Computed values

Compound; Symmetry; Case; Functional; Remark; Eb,n (classical, CC diagram, q = +4 before capture) [eV]; Nonradiative electron capture barrier in the Marcus approximation, charge state +4 before capture [eV]
beta-Ga2O3; C2/m; S on O's site, on the O site with 3 Ga neighbours at a mean 1.91 Å, net spin 0 μB at charge +4 and 1 μB at charge +3, in a metastable form at charge +4; HISS; "it has rearranged away from the named sites; the same atoms are lower as another defect; a lower electronic state was found; one charge is never the lowest (negative U); one vibration describes it poorly; from an extrapolated curve; such barriers missed their lab check, and real ones can be far lower"; 0.00; 0.01